Calculated properties

crystal & symmetry & case & functional & remark & mean phonon relaxation rate due to defect scattering at 0.5 THz [ns⁻¹] & mean phonon relaxation rate due to defect scattering at 1 THz [ns⁻¹] & mean phonon relaxation rate due to defect scattering at 1.5 THz [ns⁻¹] & mean phonon relaxation rate due to defect scattering at 2 THz [ns⁻¹] & mean phonon relaxation rate due to defect scattering at 3 THz [ns⁻¹] & mean phonon relaxation rate due to defect scattering at 4 THz [ns⁻¹] \\
\hline
zinc-blende GeSi & F-43m & cadmium incorporated on the silicon sublattice, ordered model, charge -2, no free-carrier scattering, 1e20 defects/cm³ & r²SCAN + T-matrix and Boltzmann transport & this method missed its lab check on dopants that give free carriers; the real, disordered material conducts heat much less well & 0.033 & 0.80 & 20 & 170 & 100 & 76 \\